With transition-state theory on rev-vdW-DF2//r2SCAN+rVV10 (no better than guessing on published processes), we obtain for the initial uptake of HfCl4 after the inhibitor butanethiol (100 Pa; a full layer wherever it stays) on (100)-oriented Cu₂O carrying 5.6 OH/nm² in bridge sites (simulating copper's native oxide) relative to an amorphous SiO₂ substrate carrying 4.1 OH/nm² (precursor at 10 Pa) (remark: this method missed its lab check on sticking probabilities; first steps on ideal surfaces, not a film's selectivity; one patch of a glass that a learned potential made; the limits are for a further step that takes 1 s or no time; the slab has a lower form; this approach missed its lab check on selectivity; uptake on oxidised Cu may be too low) a lower bound on log₁₀(r_Cu,ox/r_SiO₂) for oxidized Cu at 150 °C of -50.1 and an upper bound of the log10 uptake-rate ratio of oxidised Cu to SiO₂ at 150 °C of -49.0.